Relaxed structures from a DFT study of Pd on Al's site in Ga3AlP4 (P-43m)

They can include metastable forms and reference structures, such as a clean host or a free molecule. Learned potentials proposed many of the starting structures, and made any amorphous part.

A periodic cell (Al11Ga36P48Pd, charge -2, atomic moments summing to 0.6 μB), relaxed in r2SCAN:
96
Lattice="5.4595 10.9189 5.4595 5.4595 5.4595 -10.9189 -5.4595 10.9189 -5.4595" pbc="T T T"
P 1.362 17.639 -15.004
P 1.369 15.005 -12.29
Ga 2.723 13.636 -10.927
Al -0.001 16.358 -10.927
Ga 2.733 19.109 -10.92
P 4.1 9.503 -9.565
P 1.368 12.259 -9.563
P -1.363 14.996 -9.552
P 4.097 14.999 -9.561
P 1.36 17.734 -9.56
P 4.095 20.482 -9.561
Ga 5.507 8.119 -8.218
Ga 2.744 10.88 -8.204
Ga -0.001 13.62 -8.186
Ga 5.468 13.64 -8.182
Ga 2.735 16.369 -8.195
Ga -0.006 19.095 -8.188
Ga 5.46 19.11 -8.198
Ga 2.729 21.841 -8.187
Ga 5.409 24.611 -8.218
P 4.095 6.807 -6.823
P 1.368 9.536 -6.824
P 6.827 9.554 -6.829
P -1.365 12.265 -6.826
P 4.099 12.26 -6.828
P 1.363 15.004 -6.833
P 6.832 15.009 -6.834
P 4.103 17.73 -6.831
P 9.539 17.664 -6.832
P 1.36 20.465 -6.829
P 6.826 20.474 -6.84
P 4.091 23.198 -6.816
Ga 2.734 8.161 -5.46
Al -0.009 10.897 -5.462
Al 5.472 10.906 -5.453
Ga 2.731 13.634 -5.467
Al 0.004 16.361 -5.451
Al 5.474 16.363 -5.462
Ga 8.211 19.046 -5.518
Ga 2.741 19.099 -5.466
Al 5.467 21.822 -5.489
Ga -2.767 13.569 -5.411
Ga 8.225 13.705 -5.409
P 1.357 6.799 -4.092
P -1.369 9.545 -4.091
P 4.088 9.547 -4.097
P 1.359 12.274 -4.102
P 6.818 12.286 -4.095
P -1.373 15.006 -4.096
P 4.091 15.004 -4.101
P 9.548 15.093 -4.072
P 1.368 17.737 -4.111
P 6.83 17.729 -4.099
P 4.134 20.456 -4.131
Ga 2.751 21.786 -2.751
Ga 2.715 5.42 -2.715
Ga -0.007 8.177 -2.737
Ga -2.718 10.942 -2.718
Ga 2.724 10.911 -2.726
Ga 5.457 13.641 -2.72
Ga 0 13.65 -2.727
Ga 8.169 16.333 -2.711
Ga -2.712 16.392 -2.714
Ga 2.734 16.381 -2.733
Ga 5.467 19.085 -2.745
Ga 0.056 19.155 -2.704
P 1.353 4.043 -1.36
P -1.361 6.805 -1.362
P 4.093 6.801 -1.362
P 1.36 9.54 -1.364
P 4.09 12.273 -1.361
P 1.362 15.023 -1.366
P 4.108 17.732 -1.369
P -1.354 17.779 -1.357
P 1.392 20.533 -1.382
P -1.341 12.286 -1.343
P 6.795 14.996 -1.328
Ga 2.708 19.149 -0.055
Al -0.001 5.416 -0.001
Ga 2.738 8.181 0.008
Al -0.001 10.915 -0.002
Al 5.457 10.905 0.012
Ga 8.174 13.625 0.01
Ga 2.724 13.651 0.001
Al 0.003 16.405 0
Al 5.435 16.358 0.007
Pd 0.001 21.821 -0.012
P 1.337 12.286 1.334
P 1.358 6.808 1.356
P 4.089 9.548 1.37
P 6.822 12.265 1.372
P 4.082 15.013 1.369
P 1.358 17.78 1.353
Ga 2.721 10.954 2.717
Ga 2.712 16.387 2.711
Ga 5.401 13.58 2.754

A periodic cell (Al11Ga36P48Pd, atomic moments summing to 1.9 μB), relaxed in r2SCAN:
96
Lattice="5.4595 10.9189 5.4595 5.4595 5.4595 -10.9189 -5.4595 10.9189 -5.4595" pbc="T T T"
P 1.363 15.016 -12.289
Ga 2.742 8.179 -10.916
Al 0.004 10.916 -10.919
Ga 2.731 13.65 -10.921
Al 0 16.374 -10.92
Ga 2.732 19.107 -10.921
P 4.094 9.555 -9.553
P 1.363 12.286 -9.559
P -1.368 15.014 -9.555
P 4.095 15.018 -9.556
P 1.363 17.744 -9.559
P 4.095 20.474 -9.553
Ga 2.733 5.461 -8.194
Ga 5.458 8.181 -8.197
Ga -2.734 10.921 -8.187
Ga 2.729 10.921 -8.19
Ga -0.001 13.647 -8.189
Ga 5.46 13.649 -8.191
Ga 2.73 16.38 -8.19
Ga 0.001 19.105 -8.19
Ga 5.463 19.105 -8.19
Ga 2.729 21.838 -8.188
Ga 5.455 24.575 -8.196
P 4.097 6.823 -6.824
P 1.364 9.555 -6.828
P 6.826 9.554 -6.828
P -1.364 12.282 -6.823
P 4.098 12.283 -6.823
P 1.366 15.013 -6.827
P 6.826 15.015 -6.827
P 4.099 17.742 -6.824
P 1.365 20.471 -6.824
P 6.83 20.467 -6.825
P 4.093 23.199 -6.82
Al 0 5.456 -5.456
Ga 2.73 8.188 -5.462
Al -0.001 10.915 -5.46
Al 5.458 10.913 -5.461
Ga -2.737 13.64 -5.461
Ga 2.731 13.647 -5.459
Ga 8.194 13.653 -5.461
Al -0.001 16.372 -5.462
Al 5.463 16.374 -5.459
Ga 2.732 19.104 -5.46
P 1.362 6.826 -4.098
P -1.368 9.556 -4.097
P 4.093 9.554 -4.094
P -4.105 12.282 -4.106
P 1.361 12.285 -4.098
P 6.821 12.281 -4.098
P -1.368 15.013 -4.094
P 4.096 15.012 -4.095
P 9.545 15.014 -4.092
P 1.363 17.741 -4.1
P 6.824 17.743 -4.099
P 4.096 20.471 -4.097
Ga 0.005 2.721 -2.719
Ga -2.73 5.461 -2.73
Ga 2.73 5.461 -2.731
Ga -0.001 8.19 -2.729
Ga -2.739 10.924 -2.739
Ga 2.73 10.921 -2.73
Ga -0.002 13.647 -2.728
Ga 5.459 13.644 -2.728
Ga 2.731 16.379 -2.731
Ga 0 19.113 -2.726
Ga 5.46 19.105 -2.732
P 1.367 4.097 -1.366
P -1.362 6.823 -1.363
P 4.097 6.824 -1.362
P 1.364 9.558 -1.366
P -1.364 12.283 -1.365
P 4.096 12.282 -1.361
P 1.367 15.015 -1.367
P 6.822 15.01 -1.364
P -1.36 17.744 -1.362
P 4.099 17.74 -1.366
P 1.368 20.474 -1.375
Al 0.002 5.455 0.001
Ga 2.728 8.189 0
Al 0.002 10.921 0.002
Al 5.46 10.914 0.002
Ga 2.729 13.646 0.002
Ga 8.188 13.646 0.001
Al 0.002 16.376 0.001
Ga 2.723 19.115 -0.004
Pd 0.008 21.813 0.007
P 1.364 6.825 1.363
P 4.093 9.555 1.365
P 1.368 12.283 1.367
P 6.82 12.283 1.364
P 4.096 15.008 1.369
P 1.362 17.745 1.362
Ga 2.731 5.461 2.731
Ga 2.743 10.922 2.743
P 4.118 12.267 4.115

A periodic cell (Al11Ga36P48Pd, charge +2, atomic moments summing to 0.6 μB), relaxed in r2SCAN:
96
Lattice="5.4595 10.9189 5.4595 5.4595 5.4595 -10.9189 -5.4595 10.9189 -5.4595" pbc="T T T"
Ga 0.025 13.667 -13.649
P 1.373 15.013 -12.271
P 4.094 23.206 -12.282
Pd 5.457 5.463 -10.919
Ga 2.72 8.196 -10.9
Al 0.004 10.938 -10.916
Ga 2.74 13.645 -10.909
Al 0.008 16.378 -10.909
Ga 2.726 19.102 -10.916
P 4.098 9.55 -9.557
P 1.368 12.286 -9.55
P 4.096 15.02 -9.552
P 4.096 20.473 -9.56
P -1.364 15.015 -9.549
P 1.361 17.746 -9.549
Ga 2.72 5.503 -8.182
Ga -0.006 8.207 -8.179
Ga 5.434 8.174 -8.198
Ga 2.728 10.922 -8.184
Ga -2.718 10.964 -8.196
Ga 5.452 13.647 -8.195
Ga 0.012 13.664 -8.187
Ga 2.73 16.384 -8.19
Ga 8.166 16.373 -8.209
Ga 5.453 19.109 -8.187
Ga 2.734 21.84 -8.201
P 4.098 6.822 -6.812
P 6.831 9.538 -6.842
P 1.371 9.554 -6.824
P -1.346 12.284 -6.82
P 4.096 12.287 -6.825
P 1.367 15.028 -6.817
P 6.814 15.027 -6.83
P 9.553 17.711 -6.819
P 4.087 17.751 -6.82
P 1.363 20.484 -6.833
P 6.827 20.469 -6.826
P 4.089 23.211 -6.834
Ga 2.742 2.747 -5.465
Al 0.005 5.476 -5.454
Ga 2.733 8.202 -5.451
Al 0.013 10.918 -5.452
Al 5.46 10.919 -5.477
Ga -2.732 13.637 -5.486
Ga 2.727 13.655 -5.46
Ga 8.188 13.671 -5.49
Al -0.015 16.381 -5.456
Al 5.444 16.384 -5.46
Ga 2.718 19.117 -5.465
Ga -2.722 8.205 -5.435
P 1.371 6.827 -4.092
P -1.346 9.552 -4.086
P 4.102 9.567 -4.094
P -4.093 12.22 -4.099
P 1.37 12.288 -4.099
P 6.833 12.297 -4.102
P -1.379 15 -4.087
P 4.086 15.024 -4.096
P 9.569 15.047 -4.096
P 6.81 17.75 -4.097
P 1.356 17.76 -4.081
P 4.084 20.473 -4.095
Ga 0.021 2.733 -2.735
Ga -2.724 5.469 -2.725
Ga 2.736 5.463 -2.731
Ga 0.013 8.184 -2.717
Ga 5.459 8.195 -2.733
Ga -2.704 10.897 -2.707
Ga 2.729 10.924 -2.73
Ga 0.004 13.643 -2.732
Ga 5.452 13.657 -2.74
Ga 2.717 16.381 -2.724
Ga -0.034 19.134 -2.723
P 1.363 4.092 -1.361
P -1.359 6.823 -1.359
P 4.096 6.828 -1.364
P 1.369 9.56 -1.362
P -1.358 12.291 -1.358
P 4.1 12.288 -1.373
P 1.36 15.013 -1.362
P 6.824 15.012 -1.374
P 4.088 17.748 -1.37
P 1.367 20.51 -1.341
Al 0.004 5.463 0.004
Ga 2.726 8.188 -0.006
Al 0.002 10.919 0.002
Al 5.459 10.924 -0.012
Ga 2.735 13.648 -0.007
Al 0.001 16.38 0.001
P 1.365 6.83 1.364
P 4.088 9.568 1.358
P 1.36 12.299 1.358
P 6.824 12.289 1.355
P 4.096 15.006 1.369
P 1.367 17.746 1.364
Ga 2.721 5.462 2.721

A periodic cell (Al5Ga18P24Pd, charge -1, atomic moments summing to 1.3 μB), relaxed in r2SCAN:
48
Lattice="-5.4595 -5.4595 5.4595 -5.4595 5.4595 5.4595 -5.4595 0 -10.9189" pbc="T T T"
Ga -8.162 -0.034 -8.185
P -6.84 1.374 -6.814
Al -10.917 -0.011 -5.455
Al -5.472 0.01 -5.458
Ga -8.232 2.752 -5.466
Ga -8.23 -2.766 -5.442
P -9.599 -4.145 -4.119
P -6.83 -1.372 -4.098
P -9.564 1.361 -4.082
P -12.244 4.038 -4.008
Ga -10.924 -2.758 -2.751
Ga -5.445 -2.713 -2.719
Ga -8.186 -0.002 -2.736
Ga -2.684 0.027 -2.742
Ga -10.946 2.677 -2.671
P -9.559 -1.37 -1.374
P -4.051 -1.349 -1.362
P -6.81 1.37 -1.376
P -12.307 1.315 -1.321
P -9.564 4.088 -1.347
Ga -8.18 -2.722 -0.015
Al -10.927 -0.027 0.021
Al -5.426 0.027 -0.02
Pd -0.13 -0.007 -0.001
Ga -8.184 2.727 0.001
P -6.82 -1.314 1.314
P -9.55 -4.084 1.352
P -12.3 -1.375 1.38
P -9.558 1.365 1.368
P -4.05 1.363 1.355
P -6.803 4.082 1.356
Ga -10.918 -2.724 2.717
Ga -5.461 -2.685 2.675
Ga -13.683 0.006 2.72
Ga -8.177 0.012 2.729
Ga -5.415 2.742 2.736
P -6.766 -4.044 4.011
P -9.542 -1.368 4.081
P -4.099 -1.367 4.098
P -12.281 1.363 4.087
P -6.802 1.376 4.091
Ga -8.136 -2.748 5.422
Al -10.907 -0.002 5.452
Ga -8.141 2.742 5.497
P -6.824 -1.366 6.823
P -9.55 1.36 6.815
Ga -8.214 -0.027 8.201
P -9.592 -1.315 9.587

A periodic cell (Al5Ga18P24Pd, charge +2, net moment 1 μB), relaxed in HSE06:
48
Lattice="-5.4595 -5.4595 5.4595 -5.4595 5.4595 5.4595 -5.4595 0 -10.9189" pbc="T T T"
P -6.834 1.365 -6.813
Ga -8.182 -2.739 -5.522
Al -5.469 -0.013 -5.441
Ga -8.178 2.736 -5.425
P -9.6 -4.154 -4.169
P -6.854 -1.393 -4.106
P -9.56 1.368 -4.111
P -4.084 1.351 -4.077
Ga -10.966 -2.757 -2.751
Ga -10.874 2.763 -2.759
Ga -2.75 -0.068 -2.731
Ga -8.195 -0.011 -2.741
Ga -5.463 2.707 -2.725
P -9.555 -1.404 -1.401
P -4.144 -1.37 -1.368
P -14.946 -1.311 -1.403
P -6.83 1.342 -1.366
P -12.27 1.382 -1.41
P -9.563 4.101 -1.357
Ga -8.201 -2.755 -0.01
Al -10.909 -0.008 -0.039
Al -5.491 -0.014 0.023
Ga -8.197 2.704 -0.011
P -9.562 1.345 1.349
P -6.833 4.103 1.339
P -12.254 -1.367 1.35
P -6.844 -1.412 1.387
P -1.45 -1.3 1.389
P -4.132 1.38 1.389
Ga -5.433 -2.76 2.737
Ga -13.648 -0.069 2.713
Ga -8.202 -0.012 2.722
Ga -10.935 2.704 2.706
Ga -5.522 2.759 2.735
Ga -2.798 0.049 2.781
P -9.548 -1.388 4.088
P -4.124 -1.379 4.104
P -12.317 1.353 4.059
P -6.836 1.368 4.092
P -6.814 -4.151 4.163
Al -10.929 -0.008 5.424
Ga -8.21 2.742 5.406
Pd -5.469 5.354 5.447
Ga -8.221 -2.733 5.503
Al -5.47 0.011 5.452
P -6.815 -1.376 6.8
P -9.562 1.368 6.801
Ga -8.139 0.046 8.118

A periodic cell (Al5Ga18P24Pd, charge +1), relaxed in HSE06 with forces of up to 0.16 eV/Å left:
48
Lattice="-5.4595 -5.4595 5.4595 -5.4595 5.4595 5.4595 -5.4595 0 -10.9189" pbc="T T T"
P -6.836 1.36 -6.819
Ga -8.198 -2.769 -5.51
Ga -8.174 2.763 -5.464
Al -5.468 -0.01 -5.447
P -9.617 -4.21 -4.228
P -6.863 -1.389 -4.118
P -4.078 1.349 -4.075
P -9.566 1.407 -4.118
Ga -10.945 -2.806 -2.792
Ga -8.21 0.001 -2.753
Ga -10.921 2.811 -2.783
Ga -2.735 -0.055 -2.71
Ga -5.455 2.714 -2.725
P -9.567 -1.412 -1.418
P -4.145 -1.371 -1.37
P -14.863 -1.239 -1.449
P -6.832 1.344 -1.366
P -12.257 1.39 -1.422
P -9.563 4.101 -1.364
Ga -8.2 -2.743 -0.01
Al -10.911 -0.007 -0.045
Al -5.487 -0.013 0.028
Ga -8.199 2.712 -0.009
P -6.835 4.102 1.347
P -12.252 -1.369 1.351
P -6.832 -1.418 1.403
P -1.532 -1.229 1.435
P -9.562 1.344 1.354
P -4.145 1.391 1.4
Ga -13.663 -0.057 2.692
Ga -8.187 -0.001 2.738
Ga -10.945 2.713 2.706
Ga -5.451 -2.806 2.776
Ga -2.86 0.039 2.831
Ga -5.477 2.809 2.762
P -9.541 -1.385 4.101
P -4.157 -1.393 4.138
P -12.322 1.349 4.057
P -6.834 1.41 4.101
P -6.789 -4.206 4.215
Al -10.93 -0.005 5.433
Al -5.47 0.033 5.449
Pd -5.469 5.195 5.446
Ga -8.202 -2.764 5.49
Ga -8.219 2.77 5.451
P -6.778 -1.393 6.762
P -9.558 1.361 6.806
Ga -8.079 0.031 8.07

A periodic cell (Al5Ga18P24Pd, net moment 3 μB), relaxed in HSE06:
48
Lattice="-5.4595 -5.4595 5.4595 -5.4595 5.4595 5.4595 -5.4595 0 -10.9189" pbc="T T T"
P -6.827 1.37 -6.827
Ga -8.191 -2.729 -5.466
Al -5.461 0.007 -5.46
Ga -8.195 2.736 -5.456
P -9.554 -4.091 -4.093
P -6.824 -1.361 -4.096
P -9.552 1.365 -4.094
Ga -10.925 -2.729 -2.735
Ga -5.459 -2.726 -2.731
Ga -8.186 0.001 -2.73
Ga -2.728 -0.003 -2.73
Ga -10.911 2.735 -2.734
P -6.827 -4.089 -1.368
P -9.554 -1.361 -1.364
P -4.099 -1.359 -1.363
P -12.288 1.37 -1.369
P -6.822 1.368 -1.366
P -9.555 4.101 -1.362
Ga -8.19 -2.727 -0.002
Al -10.922 0.007 -0.003
Al -5.459 0.007 0.003
Pd -0.006 0.001 0.003
Ga -8.19 2.731 -0.002
P -9.553 -4.088 1.364
P -12.28 -1.36 1.363
P -6.826 -1.363 1.362
P -1.373 -1.369 1.37
P -9.556 1.369 1.363
P -4.093 1.371 1.368
P -6.825 4.101 1.359
Ga -10.92 -2.727 2.728
Ga -5.453 -2.729 2.73
Ga -13.651 -0.003 2.725
Ga -8.193 0.001 2.726
Ga -2.729 0.001 2.727
Ga -5.469 2.737 2.732
P -6.825 -4.09 4.089
P -9.555 -1.361 4.093
P -4.096 -1.363 4.096
P -6.827 1.365 4.092
Ga -8.188 -2.729 5.461
Al -10.92 0.006 5.458
Al -5.461 0.004 5.459
Ga -8.186 2.734 5.453
P -6.826 -1.362 6.822
P -9.555 1.369 6.825
Ga -8.192 0.003 8.189
P -9.555 -1.361 9.553

A periodic cell (Al5Ga18P24Pd, charge -1, net moment 2 μB), relaxed in HSE06:
48
Lattice="-5.4595 -5.4595 5.4595 -5.4595 5.4595 5.4595 -5.4595 0 -10.9189" pbc="T T T"
P -6.816 1.357 -6.831
Ga -8.208 -2.754 -5.456
Al -5.455 0.004 -5.462
Ga -8.177 2.757 -5.499
P -9.583 -4.139 -4.146
P -6.834 -1.358 -4.105
P -9.559 1.405 -4.112
Ga -10.903 -2.767 -2.769
Ga -13.603 -0.015 -2.771
Ga -10.949 2.774 -2.752
Ga -5.466 -2.717 -2.732
Ga -8.203 0.021 -2.748
Ga -2.716 0.014 -2.706
P -6.832 -4.087 -1.372
P -9.558 -1.363 -1.379
P -4.107 -1.358 -1.364
P -14.933 -1.32 -1.418
P -12.277 1.371 -1.377
P -6.826 1.369 -1.367
P -9.551 4.103 -1.37
Ga -8.191 -2.715 -0.002
Al -10.92 0.008 -0.009
Al -5.462 0.006 0.009
Ga -8.19 2.739 -0.001
P -9.549 -4.087 1.37
P -12.274 -1.358 1.363
P -6.824 -1.365 1.379
P -1.443 -1.314 1.413
P -9.553 1.37 1.366
P -4.104 1.37 1.374
P -6.829 4.104 1.369
Ga -10.915 -2.717 2.73
Ga -13.665 0.013 2.703
Ga -8.178 0.021 2.746
Ga -5.43 2.773 2.748
Ga -5.477 -2.768 2.767
Ga -2.776 -0.014 2.768
P -6.802 -4.137 4.146
P -9.548 -1.356 4.104
P -4.127 -1.373 4.124
P -6.821 1.405 4.11
Ga -8.175 -2.752 5.453
Al -10.926 0.006 5.462
Al -5.461 0.014 5.459
Ga -8.199 2.76 5.496
Pd -5.459 5.324 5.453
P -6.793 -1.374 6.793
P -9.562 1.358 6.83

A periodic cell (Al5Ga18P24Pd, charge -2, net moment 1 μB), relaxed in HSE06:
48
Lattice="-5.4595 -5.4595 5.4595 -5.4595 5.4595 5.4595 -5.4595 0 -10.9189" pbc="T T T"
P -6.854 1.344 -6.849
Al -5.49 -0.009 -5.502
Ga -8.223 2.767 -5.53
Ga -8.235 -2.808 -5.421
P -9.542 -4.198 -4.073
P -6.84 -1.366 -4.116
P -9.579 1.396 -4.115
P -4.141 1.367 -4.149
Ga -10.884 -2.805 -2.772
Ga -8.218 0.008 -2.76
Ga -2.765 0.023 -2.774
Ga -10.992 2.764 -2.758
Ga -5.475 -2.721 -2.728
P -9.578 -1.358 -1.376
P -4.096 -1.369 -1.379
P -12.294 1.341 -1.372
P -6.833 1.36 -1.384
P -9.562 4.081 -1.378
P -6.8 -4.091 -1.324
Ga -8.201 -2.708 -0.009
Al -10.939 -0.004 0.002
Al -5.462 -0.005 -0.017
Ga -8.199 2.726 -0.009
P -12.304 -1.371 1.36
P -6.823 -1.358 1.359
P -1.395 -1.292 1.381
P -4.105 1.342 1.353
P -9.564 1.359 1.368
P -6.836 4.08 1.361
Ga -10.925 -2.72 2.711
Ga -2.784 -0.066 2.747
Ga -8.18 0.009 2.745
Ga -5.404 2.765 2.741
Ga -5.514 -2.804 2.753
Ga -13.632 0.022 2.756
P -6.859 -4.193 4.056
P -9.56 -1.365 4.1
P -4.146 -1.423 4.128
P -6.818 1.397 4.1
Ga -8.164 -2.804 5.401
Pd -5.47 5.44 5.449
Al -10.91 -0.007 5.486
Al -5.469 -0.01 5.451
Ga -8.173 2.771 5.511
P -6.791 -1.422 6.773
P -9.543 1.347 6.831
Ga -8.155 -0.067 8.151
P -9.538 -1.294 9.522

A periodic cell (Al5Ga18P24Pd, charge -3), relaxed in HSE06:
48
Lattice="-5.4595 -5.4595 5.4595 -5.4595 5.4595 5.4595 -5.4595 0 -10.9189" pbc="T T T"
P -6.821 1.32 -6.876
Ga -8.219 2.721 -5.561
Al -5.46 0 -5.508
Ga -8.24 -2.769 -5.408
P -9.588 -4.133 -4.121
P -6.812 -1.339 -4.112
P -9.572 1.375 -4.113
P -4.119 1.364 -4.13
Ga -10.872 -2.769 -2.773
Ga -8.212 0.008 -2.753
Ga -11.021 2.714 -2.753
Ga -5.472 -2.709 -2.718
Ga -2.702 0.057 -2.716
P -4.064 -1.38 -1.374
P -6.829 1.37 -1.385
P -9.57 4.072 -1.401
P -6.821 -4.093 -1.34
P -9.578 -1.333 -1.35
P -12.321 1.32 -1.336
Ga -8.201 -2.704 -0.007
Al -10.954 -0.004 0.026
Al -5.443 -0.006 -0.041
Ga -8.202 2.741 -0.012
P -6.821 -1.333 1.332
P -4.076 1.323 1.318
P -12.332 -1.378 1.356
P -9.567 1.373 1.371
P -6.835 4.066 1.383
Ga -10.93 -2.71 2.702
Ga -2.719 -0.102 2.682
Ga -8.186 0.006 2.737
Ga -13.692 0.057 2.7
Ga -5.376 2.716 2.735
Ga -5.523 -2.767 2.754
P -6.805 -4.131 4.103
P -4.125 -1.39 4.106
P -9.587 -1.342 4.095
P -6.827 1.377 4.095
P -4.135 4.1 4.112
Ga -8.155 -2.768 5.388
Pd -5.468 5.445 5.449
Al -10.945 -0.006 5.492
Al -5.472 -0.022 5.451
Ga -8.177 2.722 5.545
P -6.813 -1.392 6.798
P -6.799 4.1 6.79
P -9.581 1.321 6.853
Ga -8.222 -0.099 8.216

A periodic cell (Al5Ga18P24Pd, charge +3), relaxed in HSE06:
48
Lattice="-5.4595 -5.4595 5.4595 -5.4595 5.4595 5.4595 -5.4595 0 -10.9189" pbc="T T T"
P -6.84 1.373 -6.81
Ga -8.168 -2.712 -5.531
Al -5.473 -0.011 -5.436
Ga -8.196 2.727 -5.395
P -9.583 -4.129 -4.131
P -6.846 -1.396 -4.096
P -9.554 1.338 -4.101
P -4.089 1.355 -4.083
Ga -2.762 -0.079 -2.754
Ga -10.984 -2.722 -2.722
Ga -8.181 -0.023 -2.728
Ga -10.842 2.724 -2.736
Ga -5.47 2.698 -2.727
P -9.544 -1.403 -1.389
P -4.14 -1.367 -1.367
P -6.832 1.346 -1.366
P -12.283 1.374 -1.395
P -9.568 4.103 -1.352
Ga -8.198 -2.766 -0.011
Al -10.908 -0.014 -0.033
Al -5.494 -0.011 0.015
Pd -0.023 -0.007 0.008
Ga -8.199 2.702 -0.013
P -9.561 1.344 1.344
P -6.83 4.104 1.331
P -12.26 -1.367 1.35
P -6.851 -1.404 1.369
P -1.378 -1.357 1.35
P -4.124 1.378 1.384
Ga -5.412 -2.72 2.698
Ga -13.631 -0.078 2.736
Ga -8.213 -0.024 2.707
Ga -2.754 0.06 2.743
Ga -10.925 2.698 2.705
Ga -5.559 2.73 2.72
P -6.809 -4.129 4.11
P -9.545 -1.4 4.075
P -4.098 -1.368 4.077
P -6.84 1.334 4.086
P -12.304 1.356 4.063
Al -10.92 -0.017 5.414
Ga -8.202 2.723 5.373
Ga -8.223 -2.72 5.513
Al -5.468 -0.002 5.454
P -6.844 -1.363 6.827
P -9.562 1.37 6.793
Ga -8.185 0.063 8.155
P -9.586 -1.328 9.576

A periodic cell (Al5Ga18P24Pd, charge -1), relaxed in HSE06:
48
Lattice="-5.4595 -5.4595 5.4595 -5.4595 5.4595 5.4595 -5.4595 0 -10.9189" pbc="T T T"
P -6.88 1.388 -6.822
Al -5.514 0.004 -5.491
Ga -8.221 2.836 -5.496
Ga -8.233 -2.835 -5.426
P -4.149 1.377 -4.153
P -6.859 -1.379 -4.118
P -9.573 1.43 -4.119
P -9.509 -4.271 -4.039
Ga -10.883 -2.829 -2.769
Ga -13.539 -0.012 -2.817
Ga -8.215 0.021 -2.763
Ga -2.803 -0.001 -2.814
Ga -10.952 2.829 -2.763
Ga -5.476 -2.717 -2.728
P -9.565 -1.372 -1.392
P -4.114 -1.347 -1.378
P -12.255 1.384 -1.392
P -6.826 1.36 -1.379
P -9.551 4.103 -1.344
Ga -8.191 -2.706 -0.001
Al -10.91 0.01 -0.012
Al -5.469 0.006 0.013
Ga -8.19 2.719 -0.002
P -6.831 4.101 1.343
P -6.815 -1.375 1.392
P -12.265 -1.346 1.375
P -1.428 -1.186 1.429
P -9.552 1.362 1.379
P -4.125 1.383 1.388
Ga -10.906 -2.718 2.726
Ga -5.495 -2.832 2.767
Ga -13.577 -0.003 2.812
Ga -8.165 0.02 2.761
Ga -2.84 -0.01 2.813
Ga -5.427 2.829 2.759
P -6.874 -4.269 4.041
P -9.526 -1.376 4.115
P -6.808 1.431 4.116
P -4.156 -1.436 4.153
P -12.234 1.377 4.152
Ga -8.15 -2.831 5.419
Al -10.871 0.005 5.491
Al -5.462 0.012 5.458
Ga -8.156 2.839 5.493
Pd -5.459 5.421 5.457
P -6.765 -1.436 6.763
P -9.498 1.389 6.818
P -9.488 -1.191 9.487

A periodic cell (Al5Ga18P24Pd, charge +1, net moment 2 μB), relaxed in HSE06:
48
Lattice="-5.4595 -5.4595 5.4595 -5.4595 5.4595 5.4595 -5.4595 0 -10.9189" pbc="T T T"
P -6.851 1.385 -6.806
Ga -8.198 -2.764 -5.481
Al -5.485 -0.001 -5.456
Ga -8.202 2.778 -5.437
P -9.54 -4.174 -4.066
P -6.852 -1.384 -4.105
P -9.558 1.383 -4.105
P -4.11 1.369 -4.111
Ga -13.594 0.037 -2.78
Ga -2.776 -0.037 -2.775
Ga -10.937 -2.76 -2.736
Ga -5.469 -2.735 -2.738
Ga -8.194 0.003 -2.738
Ga -10.883 2.778 -2.746
P -6.814 -4.089 -1.352
P -9.556 -1.38 -1.386
P -4.122 -1.358 -1.368
P -12.261 1.388 -1.392
P -6.822 1.358 -1.369
P -9.552 4.107 -1.343
Ga -8.192 -2.728 -0.002
Al -10.905 0.005 -0.016
Al -5.476 0 0.015
Pd -0.002 -0.002 -0.001
Ga -8.187 2.716 -0.002
P -6.826 4.11 1.342
P -12.258 -1.356 1.364
P -6.825 -1.385 1.387
P -1.395 -1.273 1.396
P -9.553 1.361 1.367
P -4.122 1.386 1.385
Ga -5.443 -2.764 2.737
Ga -10.911 -2.732 2.734
Ga -8.186 0.002 2.735
Ga -5.492 2.776 2.739
Ga -13.603 -0.039 2.771
Ga -2.785 0.042 2.776
P -6.854 -4.171 4.074
P -9.532 -1.377 4.102
P -4.115 -1.387 4.112
P -6.82 1.384 4.101
Ga -8.171 2.782 5.431
Ga -8.187 -2.758 5.476
Al -10.896 0.004 5.454
Al -5.461 0.011 5.459
P -6.806 -1.385 6.804
P -9.526 1.389 6.808
P -9.526 -1.28 9.524

A periodic cell (Al5Ga18P24Pd, net moment 1 μB), relaxed in HSE06 with forces of up to 0.12 eV/Å left:
48
Lattice="-5.4595 -5.4595 5.4595 -5.4595 5.4595 5.4595 -5.4595 0 -10.9189" pbc="T T T"
P -6.858 1.373 -6.815
Ga -8.231 -2.811 -5.47
Al -5.492 -0.01 -5.466
Ga -8.204 2.799 -5.484
P -9.597 -4.244 -4.143
P -6.871 -1.392 -4.122
P -9.576 1.418 -4.119
P -4.112 1.356 -4.109
Ga -10.921 -2.814 -2.78
Ga -8.219 0.007 -2.762
Ga -10.941 2.807 -2.759
Ga -5.484 -2.736 -2.747
Ga -2.758 -0.024 -2.75
Ga -5.456 2.724 -2.73
P -9.572 -1.395 -1.406
P -4.133 -1.363 -1.379
P -6.835 1.347 -1.377
P -12.269 1.375 -1.407
P -9.559 4.1 -1.356
Ga -8.201 -2.731 -0.01
Al -10.917 -0.005 -0.03
Al -5.483 -0.01 0.014
Ga -8.198 2.713 -0.009
P -6.839 4.101 1.341
P -12.266 -1.362 1.361
P -6.827 -1.402 1.391
P -9.56 1.348 1.362
P -4.133 1.376 1.384
P -1.496 -1.228 1.464
Ga -13.64 -0.026 2.734
Ga -8.178 0.006 2.744
Ga -5.457 2.805 2.738
Ga -5.475 -2.816 2.765
Ga -2.859 0.02 2.834
P -6.805 -4.243 4.132
P -9.531 -1.388 4.104
P -4.164 -1.416 4.146
P -12.288 1.357 4.093
P -6.822 1.42 4.103
Ga -8.169 -2.805 5.449
Al -10.908 -0.008 5.449
Al -5.469 0.024 5.451
Ga -8.191 2.803 5.467
Pd -5.467 5.202 5.45
P -6.773 -1.416 6.756
P -9.539 1.374 6.8
Ga -8.082 0.014 8.065
P -9.44 -1.236 9.439
